Simulation summary

[DFT (PBEsol)] LuLaZnSiO6 [R3]: V/N = 10.8 Å³/atom
[r2SCAN meta-GGA] Ru2CrSi [R-3m]: magnetic moment = 0.00 μB per atom
[r2SCAN meta-GGA] CdHgSe2 [Cm], -0.75% biaxial strain in the (001) plane: calculated bandgap = 0.17 eV
[r2SCAN meta-GGA] RaGa2H6 [R3m] (remark: without LO-TO splitting): highest phonon wavenumber at q = 0 (without LO–TO splitting) = 1822 cm⁻¹
[r2SCAN meta-GGA] Sr4N2Se [Cmcm]: hole effective mass (harmonic mean over directions) = 1.104 mₑ
[SCAN+rVV10] W2HfS2Se4 [P3m1]: DOS near EF (about ±0.2 eV) = 0.293 states/eV per atom
[DFT (PBEsol)] Sr2ZrTiO6 [C2/m]: electron effective mass = 0.70 mₑ
[DFT (PBEsol)] ZrVAl2 [I4/mmm]: DOS near EF (about ±0.2 eV) = 0.608 states/eV per atom, ⟨vF⟩ = 3.827 10⁵ m/s, polycrystalline shear modulus in the Voigt-Reuss-Hill approximation = 60.60 GPa, E_Hill = 156.8 GPa, C11 = 167.7 GPa, C12 = 124.6 GPa
[HSE06+D3] C3BrN [P21/m], external pressure of 1 GPa: d_max from C to its first coordination shell = 1.355 angstrom, volumetric change = -10.49 %
[HSEsol] CuCa2O3 [Immm]: lowest optical-branch frequency at the BZ center (negative for an imaginary mode) = 166.3 cm⁻¹
[AM05] Hg2AgBSe4 [I-4]: V/N = 23.8 Å³/atom
[vdW-DF-cx] InPd2Ti [P4/mmm]: DOS near EF (about ±0.2 eV) = 0.567 states/eV per atom, ⟨vF⟩ = 3.498 10⁵ m/s